## the reaction SiH(CH3)3* → SiH(CH3)2* + CH3* on Mo(110) precovered with 10.7 Si per nm², 1.12 nm² cell
optB88-vdW//rev-vdW-DF2 results
remark: the same calculation in rev-vdW-DF2 missed its lab check on clean surfaces' barriers; the clean surface's value is doubtful; it binds differently on the clean surface
TS energy shift, covered minus clean surface, gas-referenced: 0.43 eV

## (111)-stacked superlattice of perovskite-structured CaTiO3 and CaZrO3, 2 and 2 cation planes in turn, stress-free, space group Pc, pseudocubic axes a ≤ b ≤ c, single domain at 0 K and fixed strain
LDA results
remark: the same calculation in r2SCAN+rVV10 missed its lab check; r2SCAN+rVV10 overestimates undoped CaTiO3's permittivity
isotropic average of the static dielectric tensor: 65.7
out-of-plane static relative permittivity: 59.0
total (electronic + ionic) dielectric constant along a: 73.9
b-axis static dielectric constant: 61.5
static dielectric constant along c: 61.5

## reactant complex of the gas-phase ligand exchange VOCl3 + Al(N(CH3)2)3 → VO(N(CH3)2)Cl2 + Al(N(CH3)2)2Cl, spin-zero state
ωB97X-D3(BJ) results
ΔS(298 K, 1 bar) relative to separated reactants: -196.8 J/(mol K)
O···Al separation in the additional bonding contact between the reactants: 1.97 angstrom
bond order (Mayer) of the additional O···Al bonding interaction between the reactants: 0.48
Hirshfeld partial charge summed over the first reactant's atoms: -0.08 e

## clean (100) surface of copper, reacted H2O2 (split into 2 × OH (on Cu)), at a coverage of 0.99/nm²
r²SCAN on r²SCAN+rVV10 geometries results
remark: other products may be lower
work function after adsorption: 3.86 eV

## monoclinic ZrO2 (P21/c), C on O's site next to Y on Zr's site, charge 0, spin 1/2, on the O site with 3 Zr at a mean 2.09 Å, about C1 symmetry, nucleus: Zr with 6 O at 2.09 to 2.31 Å and 1 C at 2.25 Å, 2.25 Å from the atom with the most spin
HSE06 results
remark: the isotropic part is numerically unsure by about 3 MHz; the isotropic part lacks core polarization
isotropic ⁹¹Zr HFCC: 11.5 MHz

## cassiterite (SnO2), cadmium-for-tin substitution (Cd_Sn), charge +1, spin 3/2, about C1 symmetry, nucleus: Cd with 6 O at 2.11 to 2.31 Å, part of the defect, 2.3 Å from the atom with the most spin
HSE06 results
Voronoi spin population of the atom: 0.145 electrons
s contribution to the site's PAW-sphere spin magnetisation: -0.029 electrons
integrated p spin density inside the atomic PAW sphere: -0.025 electrons
atomic d spin population ρd (PAW sphere): 0.187 electrons
f-electron spin density integrated over the atomic PAW sphere: 0.001 electrons

## α-cristobalite SiO2(101) slab bearing 4.9 single silanols (≡Si-OH) per square nanometer of surface, band of the Si-O stretch of OH bonded to Hf and Si (one mode per cell) at the reacting site before the step O-HfCl3* + N2H4 → O-HfCl2(NHNH2)* + HCl (earlier: HfCl4 binds at O-H and loses Cl as HCl), lateral cell size 1.6 nm²
GGA-PBEsol results
d_avg of the bonds involved in the stretching mode: 1.685 angstrom

## N diffusion along the Σ7 (321)[-111] symmetric tilt grain boundary in fcc Ir
GGA-PBEsol results
remark: the same calculation in r2SCAN missed its lab check
excess energy of N on a substitutional site over the most favorable N configuration there: 0.66 eV
relative energy of interstitial N, referenced to the most stable N state there: 0.00 eV

## reaction Al(CH3)2(Cp)* → Al(CH3)2* + (Cp)* on Al-terminated RuAl(100)
r²SCAN+rVV10//rev-vdW-DF2 results
remark: the same calculation in rev-vdW-DF2 missed its lab check; an adsorbate's ring lies on the surface, and has nearly left its metal
activation energy (Ea) relative to the adsorbed reactant state: 0.16 eV

## Ga vacancy near the Al2SiO5/GaN(0001) interface, 0.8 Å into the GaN from interface 1 (Ga-face (0001) GaN against Al2SiO5), site bonded to 3 N + 1 O
HSE06 results
remark: one site in one model; this method missed its lab check
Fermi contact coupling of 14N at the atom carrying the most spin, charge state -2: 37.4 MHz

## indium zinc oxide (amorphous, 1 In per 1 Zn), In atom (bonded to 5 O; 3.81 Å from the defect) at an O vacancy with one H 2.3 Å away (charge -1; as H on metal; the missing O was bonded to 1 In and 3 Zn; the metals nearest to the vacant site are In at 1.5 Å, Zn at 1.7 Å, Zn at 1.9 Å, Zn at 2.4 Å and Zn at 3.4 Å)
HSE06 on r²SCAN geometries results
remark: such values missed their lab check, which had only other elements; a learned potential made the glass; it may ionize in a larger cell; metals trap two of the electrons, and in HSE06 such forms are almost never as stable as charge +1
nuclear quadrupole interaction constant C_Q(¹¹⁵In): -134 MHz

## IrAl (Pm-3m), tin diffusing by the vacancy mechanism, substitutional on the Al site, paired with V_Al
RPBE on r²SCAN geometries results
remark: the same calculation in r2SCAN missed its lab check; an upper bound
activation energy of diffusion at a fixed vacancy concentration: 1.55 eV

## Rh(100) surface carrying 20.9 adsorbed fluorine atoms per nm², with no termination before adsorption, reaction F(g) → F(surface), lateral cell area of 1.15 nm²
r²SCAN+rVV10 results
remark: this method missed its lab check; a rebuilt layer, which a real surface needn't reach; its electronic state is in doubt; r2SCAN+rVV10's magnetism here may be an artefact
avg. reaction energy, zero to current coverage: -3.41 eV

## bare GaN(10-10), ordered monolayer of the carboxylic acid C12H25NO2 (R-COOH → RCOO* + H*, R = 11-aminoundecyl, H* on a surface anion)
optB88-vdW on rev-vdW-DF2 geometries results
remark: not checked against measurements; a small difference, which magnifies errors
grafting energy per additional molecule between grafting densities of 2.43 and 3.04 nm⁻² (negative = favourable): -5.1 eV
grafting energy per additional molecule between grafting densities of 3.04 and 4.06 nm⁻² (negative = favourable): -3.6 eV

## reaction Ru(CH3)Cp(CO)2(g) + 2 HCHO(g) → Ru(s) + 3 C2H2(g) + 4 CO(g) + 3 H2(g)
rev-vdW-DF2 results
remark: this method missed its lab check, putting depositions too far uphill
E_elec(products) − E_elec(reactants): 9.30 eV
reaction Gibbs energy at 200 °C with all gaseous species at partial pressures of 1 bar: 3.62 eV
reaction Gibbs energy at 300 °C with all gaseous species at partial pressures of 1 bar: 2.62 eV
reaction Gibbs energy at 400 °C with all gaseous species at partial pressures of 1 bar: 1.62 eV

## Si3H8* dissociation into SiH3SiHSiH3* and H* on the Si-terminated (112) surface of tetragonal MoSi2 with 5.6 preadsorbed I atoms per nm², simulation cell of 1.24 nm² in the surface plane
RPBE//rev-vdW-DF2 results
remark: not checked against measurements; the surface itself rearranges; the layer rearranges into a higher form than its reference, and a lower one may exist; the search may have missed a lower arrangement of the layer
reaction energy with each species adsorbed separately: 0.94 eV

## chlorinated HfO2(-111) (monoclinic) with 2.3 terminal Cl and 6.9 bridging Cl per square nanometre, recoil ejection of O from the surface, single trajectory, 11.75 eV given to the O 2.20 Å lower than the top atom of the slab (3 O-Hf bonds to the surface), directed 25° off the outward normal along a random unobstructed azimuth, 1.31 nm² lateral cell, 0 K
r²SCAN molecular dynamics results
potential energy change at 70.94 fs: 10.19 eV
potential energy change at 87.39 fs: 10.24 eV
potential energy change at 104.11 fs: 10.25 eV

## bare Pd(111), surface Pd atom (bonded to 9 Pd, and to 2 Si of the adsorbate; 0.1 Å above the adsorbate-free surface's top heavy atom) beside reacted Si2H6 (split into 2 × SiH (on Pd) and 4 × H (on Pd)), coverage 0.95 per nm²
RPBE ΔSCF on r²SCAN+rVV10 geometries results
remark: its lab check passed, but had no case like this; other products may be lower
EB(Pd 3d5/2) (EF = 0, calibrated to one experimental line): 336.43 eV
Pd 3d5/2 BE shift from the substrate signal: 1.34 eV

## clean (0001) surface of cobalt, C atom (bonded to 2 H and C, and to 2 Co of the surface) of intact adsorbed AlEt3, at a coverage of 1.19/nm²
PBEsol ΔSCF on r²SCAN+rVV10 geometries results
remark: its lab check passed, but had no case like this; partly dissociated, with a bond stretched by over 18%; at best metastable, as a reacted form is lower
EB(C 1s) (EF = 0, calibrated to one experimental line): 284.28 eV

## an SnS-type monolayer of PbSnSeTe (Sn and Te above, Pb and Se below), lowest form kept from a search in a 2×2 cell, on the polar form's lattice, space group Cm
r²SCAN+rVV10 results
remark: not checked against measurements; only roughly relaxed, and may have returned to the polar or another known form
total energy minus that of the polar form: 1.00 meV per 4-atom cell
magnitude of the dipole potential step across it: 0.52 V
separation of the two outermost atomic planes: 2.97 angstrom

## wet-etch step in which aqueous H2O2 breaks the Ti-O bond of the TiO2 cluster model Ti(OH)2F-OTi(OH)3 while keeping its own O-O bond, explicit solvation by 3 further H2O, 1 mol dm⁻³ etchant, mechanism in which the metal first coordinates the new ligand
ωB97M-V/SMD//B3LYP-D4 results
remark: this method missed its lab check; includes the metal's uptake of water; the metal may hold too few waters; forms with a further bridge, which can be much lower, were left out
ΔE_elec of the reactant complex vs. separated reactants: -89.0 kJ/mol
relative electronic energy of TS1 (Ti–O formation and H transfer, separated reactants set to zero): -72.9 kJ/mol
electronic energy change from the separated reactants to the first intermediate (metal bearing a new group other than water, bond still intact): -107.0 kJ/mol
ΔE(TS2, H transfer) relative to separated reactants: -99.3 kJ/mol
IM2 electronic energy vs. isolated reactants (non-water ligand added to metal, target bond unbroken): -138.5 kJ/mol
electronic energy of the third transition state (hydrogen transfer) with respect to the separated reactants: -79.2 kJ/mol

## the aqueous cleavage of the Si-Si bond of Si(OH)3-Si(GeH3)3 (a cluster model of SiGe) by water, 3 further explicit waters, in pure water, direct path with no adduct
r²SCAN-D4/SMD//B3LYP-D4 results
remark: this method missed its lab check
ΔG‡(25 °C, largest rise from reactants or any earlier minimum): 73.9 kJ/mol
log10 of the reaction rate per bond in 1/s from the Eyring equation for pure water at 25 °C: -0.1

## NbSi2 (P6_222), calcium-for-niobium substitution (Ca_Nb), chemical-potential range limited by precipitation of the pure elements or by vacancies forming spontaneously, without other compounds as competing phases
PBEsol on r²SCAN geometries results
remark: not checked against measurements
solution energy of Ca under Nb-rich conditions, relative to bulk Ca: 2.98 eV
solution energy of Ca under Si-rich conditions, relative to bulk Ca: 1.00 eV

## 4H-SiC (P6_3mc), defect pair of a chlorine-for-carbon substitution and an aluminum-for-silicon substitution (Cl_C–Al_Si), 4H polytype, charge +2, on the Si site with 4 C at 1.88 to 1.89 Å and the C site with 4 Si at 1.89 Å, atom: Al with 3 C at 1.91 Å and 1 Cl at 2.38 Å, part of the defect
HSE06 ΔSCF on r²SCAN geometries results
remark: such values missed their lab check, which had only other elements
Al 2p core-level binding energy shift relative to substitutional Al on the Si site in charge state -1: 1.99 eV

## Ca/Ge co-substituted wurtzite GaN with cation-site fractions of 4.17% Ca and 4.17% Ge, zero stress, one Ga44Ca2Ge2N48 special quasirandom structure (SQS)
GGA-PBEsol results
remark: the same calculation in HSE06 missed its lab check
calculated band gap (counting any defect levels): 1.7 eV

## shorted capacitor of tetragonal (P4mm) BaTiO3 (001) on SrO-ended SrRuO3(001) and under Pd(001), slab of 17 cation planes, TiO2-terminated, cubic perovskite SrRuO3 and fcc Pd strained to fit the film, sharp single-domain model, P directed toward the bottom interface after spontaneous reversal of the starting upward P
PBEsol on r²SCAN+rVV10 geometries results
remark: not checked against measurements; sensitive to spin; a band edge is near the Fermi level in r2SCAN+rVV10, so carriers may spill into the film
E⊥ in the film (normal to the film plane, negative if opposing P): -1.0 MV/cm

## 2L CdBr2 (parallel, AbC AbC), registry given bottom first, anions in caps
optB86b-vdW results
remark: not checked against measurements; sensitive to the choice of valence shells
d_int (distance between the layers' facing atomic planes): 3.143 angstrom

## ordered Hf0.5Zr0.5O2 (Pc), defect pair of a titanium-for-hafnium substitution and a lanthanum-for-zirconium substitution (Ti_Hf–La_Zr), polar orthorhombic phase, Hf and Zr in alternate (001) planes, charge -2, spin 1/2, about C1 symmetry, nucleus: La with 8 O at 2.21 to 2.83 Å, part of the defect, 3.58 Å from the atom with the most spin
HSE06 results
Voronoi spin population of the atom: 0.001 electrons
f-electron spin density integrated over the atomic PAW sphere: 0.001 electrons

## Ga on Hf's site near the interface of amorphous HfO2 on amorphous In3GaZn2O8, 1.9 Å into the amorphous HfO2 from interface 1, at a site bonded to 8 O
HSE06 results
remark: one site in one model; a metastable level; includes a wider rearrangement of the stack; involves a charge at which the stack's own anions bond to each other; not converged with the cell's size; this method missed its lab check
(+1/0) charge transition level above the VBM of amorphous In3GaZn2O8: 1.90 eV
separation between the amorphous In3GaZn2O8 conduction-band edge and the +1/0 trap level, EC − Et: 0.36 eV
(+1/0) charge transition level above the VBM of amorphous HfO2: 2.34 eV
separation between the amorphous HfO2 conduction-band edge and the +1/0 trap level, EC − Et: 3.22 eV

## gallium zinc oxide (amorphous, 2 Ga per 1 Zn), Ga atom (bonded to 4 O; 3.11 Å from the defect) at an O vacancy holding one H (charge -1; as H on metal; the missing O was bonded to 2 Ga and 1 Zn; nearest metals Ga at 1.6 Å, Zn at 1.8 Å, Ga at 3.1 Å, Zn at 3.4 Å and Ga at 3.5 Å)
HSE06 on r²SCAN geometries results
remark: such values missed their lab check; a learned potential made the glass; metals trap two of the electrons
C_Q (e²qQ/h) of ⁷¹Ga: 18.3 MHz

## atomic Cl on the N-terminated ε-TaN(10-11) surface, 1.2 Cl atoms per nm², energetically preferred site
rev-vdW-DF2 results
maximum host-atom displacement: 0.07 angstrom
host deformation energy: 0.14 eV

## HfSiO4 (I4_1/amd), copper-for-hafnium substitution (Cu_Hf), charge -2, spin 1/2, about C2v symmetry, nucleus: Si with 4 O at 1.61 to 1.64 Å, 3.58 Å from the atom with the most spin, mean of 2 alike
PBEsol on HSE06 geometries results
remark: the isotropic part lacks core polarization
isotropic ²⁹Si hyperfine parameter A_iso: -8.01 MHz
²⁹Si anisotropic hyperfine parameter b (with A∥ = a + 2b): -1.21 MHz